First-principles data

* zinc-blende GaAs (F-43m), interstitial Ta, net spin 2 μB at charge +1 and 1 μB at charge 0: r²SCAN + one-dimensional multiphonon theory with HSE06 coupling (remark: the carrier changes its orbital on the way; one charge would lose its carrier to a band; other routes probably dominate; depends on where the coupling is taken; such values missed their lab check badly, and real capture can be far faster) direct NMP electron capture cross section, 300 K, charge state +1 1.5e-19 cm²
* IGZO (P2/m), Hf-W pair (Hf_In–W_In), with its cations ordered, on the In site with 6 O neighbours at a mean 2.19 Å and the In site with 6 O neighbours at a mean 2.19 Å, net spin 1 μB at charge +3 and 2 μB at charge +2, in a metastable form at charge +2: HSE06 + one-dimensional multiphonon theory (remark: the pair isn't bound at some charges; such values missed their lab check badly, and real capture can be far faster) direct NMP electron capture cross section, 300 K, charge state +3 1.8e-14 cm², direct NMP electron capture cross section, 150 K, charge state +3 9.4e-15 cm², direct NMP electron capture cross section, 450 K, charge state +3 2.2e-14 cm², electron capture coefficient C_n at 300 K by direct multiphonon capture, initial charge state +3 4.2e-07 cm³/s, E_σ for electron capture near 300 K, initial charge state q = +3 0.02 eV
* beta-gallium(III) oxide (C2/m), Be-vacancy pair (Be_Ga–V_O), on the Ga site with 6 O neighbours at a mean 2.00 Å and the O site with 3 Ga neighbours at a mean 1.87 Å, net spin 1 μB at charge 0 and 0 μB at charge -1, in a metastable form at charge 0: HISS + one-dimensional multiphonon theory with HSE06 coupling (remark: one charge is never the lowest (negative U); such values missed their lab check badly, and real capture can be far faster) direct NMP electron capture cross section, 300 K, charge state 0 1.2e-14 cm²
* β-Si3N4 (P63/m), interstitial H next to interstitial H, net spin 1 μB at charge -1 and 0 μB at charge -2, in a metastable form at charge -2: HISS + one-dimensional multiphonon theory with HSE06 coupling (remark: one charge is never the lowest (negative U); a lower electronic state was found; the pair isn't bound at some charges; such values missed their lab check badly, and real capture can be far faster) direct NMP electron capture cross section, 300 K, charge state -1 1.9e-21 cm²
* polar orthorhombic hafnia (Pca21), Zr at the Hf position, net spin 0 μB at charge 0 and 1 μB at charge -1: DD-r²SCAN + one-dimensional multiphonon theory with HSE06 coupling (remark: from an extrapolated curve; such values missed their lab check badly, and real capture can be far faster) direct NMP electron capture cross section, 300 K, charge state 0 1.6e-14 cm²
* anatase TiO2 (I41/amd), Fe on Ti's site, net spin 3 μB at charge +1 and 4 μB at charge 0: r²SCAN + one-dimensional multiphonon theory with HSE06 coupling (remark: the same atoms are lower as another defect; the host also self-traps holes; from an extrapolated curve; such values missed their lab check badly, and real capture can be far faster) direct NMP hole capture cross section, 300 K, charge state 0 9.4e-17 cm²
* hexagonal lanthana (P-3m1), Ge at the La position, net spin 1 μB at charge 0 and 0 μB at charge -1, in a metastable form at charge -1: HISS + one-dimensional multiphonon theory with HSE06 coupling (remark: one charge is never the lowest (negative U); one vibration describes it poorly; depends on where the coupling is taken; such values missed their lab check badly, and real capture can be far faster) direct NMP electron capture cross section, 300 K, charge state 0 1.9e-16 cm²
* B4 zinc oxide, Sn-H pair (Sn_Zn–H_i), net spin 0 μB at charge +3 and 1 μB at charge +2, in a metastable form at charge +3: DD-r²SCAN + one-dimensional multiphonon theory with HSE06 coupling (remark: one charge is never the lowest (negative U); the pair isn't bound at some charges; one vibration describes it poorly; from an extrapolated curve; near or past the s-wave limit, so it only shows fast capture; such values missed their lab check badly, and real capture can be far faster) direct NMP electron capture cross section, 300 K, charge state +3 2.8e-12 cm²
* 4H-SiC (P63mc), Cl on C's site next to vanadium (V, which isn't a vacancy) on Si's site, on the quasi-cubic site of C and the quasi-cubic site of Si, net spin 3 μB at charge +1 and 2 μB at charge 0: r²SCAN + one-dimensional multiphonon theory with HSE06 coupling (remark: the spin is unsure; near or past the s-wave limit, so it only shows fast capture; such values missed their lab check badly, and real capture can be far faster) direct NMP electron capture cross section, 300 K, charge state +1 2.4e-13 cm²
* bixbyite indium(III) oxide (Ia-3), Br at the O position, net spin 1 μB at charge +2 and 0 μB at charge +1: HSE06 + one-dimensional multiphonon theory (remark: the host also self-traps holes; the repulsion is overstated; such values missed their lab check badly, and real capture can be far faster) direct NMP hole capture cross section, 300 K, charge state +1 1.6e-22 cm², direct NMP hole capture cross section, 450 K, charge state +1 2.5e-21 cm², C_p (300 K, direct multiphonon capture, defect charge q = +1 before capture) 8.2e-16 cm³/s, thermal activation energy of σ_p near 300 K, hole capture by the defect in charge state +1 0.20 eV
* cubic boron arsenide, vanadium at the B position, net spin 2 μB at charge 0 and 3 μB at charge -1, in a metastable form at charge -1: HISS + one-dimensional multiphonon theory with HSE06 coupling (remark: from an extrapolated curve; such values missed their lab check badly, and real capture can be far faster) direct NMP electron capture cross section, 300 K, charge state 0 2.8e-15 cm²
* wurtzite gallium nitride, Be-vacancy pair (Be_Ga–V_N), net spin 1 μB at charge +1 and 0 μB at charge 0: HSE06 + one-dimensional multiphonon theory (remark: one charge is never the lowest (negative U); other routes probably dominate; such values missed their lab check badly, and real capture can be far faster) direct NMP electron capture cross section, 300 K, charge state +1 5.5e-18 cm², direct NMP electron capture cross section, 150 K, charge state +1 3.9e-19 cm², direct NMP electron capture cross section, 450 K, charge state +1 4.7e-17 cm², electron capture coefficient C_n at 300 K by direct multiphonon capture, initial charge state +1 1.4e-10 cm³/s, E_σ for electron capture near 300 K, initial charge state q = +1 0.13 eV, direct NMP hole capture cross section, 300 K, charge state 0 8.2e-17 cm²
* diamond cubic silicon, Ge-In pair (Ge_Si–In_Si), net spin 1 μB at charge 0 and 0 μB at charge -1: HISS + one-dimensional multiphonon theory with HSE06 coupling (remark: from an extrapolated curve; near or past the s-wave limit, so it only shows fast capture; such values missed their lab check badly, and real capture can be far faster) direct NMP hole capture cross section, 300 K, charge state -1 3.9e-13 cm²
* diamond-cubic Ge (Fd-3m), Ga on Ge's site next to Ga on Ge's site, net spin 1 μB at charge -1 and 0 μB at charge -2: HSE06 + one-dimensional multiphonon theory (remark: the pair isn't bound at some charges; the carrier changes its orbital on the way; from an extrapolated curve; other routes probably dominate; such values missed their lab check badly, and real capture can be far faster) direct NMP electron capture cross section, 300 K, charge state -1 9.4e-20 cm², direct NMP electron capture cross section, 150 K, charge state -1 1e-21 cm², direct NMP electron capture cross section, 450 K, charge state -1 6.7e-19 cm², electron capture coefficient C_n at 300 K by direct multiphonon capture, initial charge state -1 2.4e-12 cm³/s, E_σ for electron capture near 300 K, initial charge state q = -1 0.14 eV
* wurtzite beryllium oxide, missing O atom, net spin 0 μB at charge +2 and 1 μB at charge +1: HSE06 + one-dimensional multiphonon theory (remark: such values missed their lab check badly, and real capture can be far faster) direct NMP hole capture cross section, 300 K, charge state +1 2.4e-24 cm², direct NMP hole capture cross section, 450 K, charge state +1 1.9e-23 cm², C_p (300 K, direct multiphonon capture, defect charge q = +1 before capture) 2.3e-17 cm³/s, thermal activation energy of σ_p near 300 K, hole capture by the defect in charge state +1 0.12 eV
* tungstenite (tungsten disulfide) (P63/mmc), missing S atom, net spin 0 μB at charge 0 and 1 μB at charge -1: HISS + one-dimensional multiphonon theory with HSE06 coupling (remark: from an extrapolated curve; other routes probably dominate; such values missed their lab check badly, and real capture can be far faster) direct NMP electron capture cross section, 300 K, charge state 0 5.6e-22 cm²